DFT results

Compound  Case  Functional  Remark  Result
self-trapped holes (a peroxide at charge +2) in amorphous InGaZnO4 (cooled at 270 K/ps)  on atoms within a few Å of an O site at the top of the valence band, originally bonded to Zn at 1.84 Å, Ga at 1.89 Å, Zn at 1.92 Å  DFT-HSE06  a learned potential made the glass; not checked against measurements, and a related check on crystals missed; a single hole may be bound too weakly; one site in one model  transition level below conduction band (+2/+1) 1.60 eV; transition level below conduction band (+1/0) 1.69 eV; transition level above valence band (+2/+1) 0.92 eV; transition level above valence band (+1/0) 0.83 eV
HNMe2 adsorbed on dried amorphous SiO2, with strained, exposed Si and 1.4 free OH per nm²  molecularly adsorbed at 0.69 per nm²  ωB97M-V//r²SCAN+rVV10  the same calculation in r2SCAN+rVV10 missed its lab check; one small patch, and a learned potential made the glass; the surface is metastable, as it has a lower form  adsorption energy (negative if bound) -1.99 eV